compound; symmetry; case; functional; result
TaFeGe; P63mc; Mo substituting for Ta, 1 in 12; r2SCAN+rVV10; "density of states within about 0.4 eV of the Fermi level 0.466 states/eV per atom; spin polarisation near the Fermi level -33.97 %; net spin moment of the cell 18.61 μB; largest spin moment on one atom 1.931 μB"
Ti4Hf2Ir4Co2AlGa3; Fmm2; -; OFR2; density of states within about 0.4 eV of the Fermi level 0.737 states/eV per atom
Cu2SnTe3; Cm; Ru substituting for Sn, 1 in 5; r2SCAN; density of states within about 0.4 eV of the Fermi level 0.238 states/eV per atom
Hf6CN5; R-3; -; HSE06; density of states within about 0.4 eV of the Fermi level 0.170 states/eV per atom
Ta₁₁Nb; Cmmm, no. 65; -; r2SCAN+SOC; density of states within about 0.4 eV of the Fermi level 1.296 states/eV per atom
Zr₂Ga; P6₃/mmc, no. 194; -; HSE06; density of states within about 0.4 eV of the Fermi level 0.734 states/eV per atom
Bi2Te3-type diindium tritelluride; -; magnesium incorporated on the indium sublattice, 1/14 substitution; rVV10; density of states within about 0.4 eV of the Fermi level 0.431 states/eV per atom
Ti₂Pt₂S₃Se₅; Pm, no. 6; phosphorus incorporated on the sulfur sublattice (site 3 of 3), 1/6 substitution; GFN1-xTB (tight binding); density of states within about 0.4 eV of the Fermi level 1.126 states/eV per atom
VRh₂; Fmmm, no. 69; -; HISS+SOC; density of states within about 0.4 eV of the Fermi level 0.770 states/eV per atom
Y₃Zn₂Ga₄; C2/m, no. 12; indium incorporated on the gallium sublattice (next to 2 Ga and 1 Zn), 1/12 substitution; HSE06; density of states within about 0.4 eV of the Fermi level 0.353 states/eV per atom
CoPd₈; I4/mmm, no. 139; neutral interstitial boron, 27-atom supercell; rMS-RPBEl; "density of states within about 0.4 eV of the Fermi level 1.042 states/eV per atom; largest spin moment on one atom 2.305 μB"
Ta₄NbN₅; Cm, no. 8; -; r2SCAN; density of states within about 0.4 eV of the Fermi level 0.054 states/eV per atom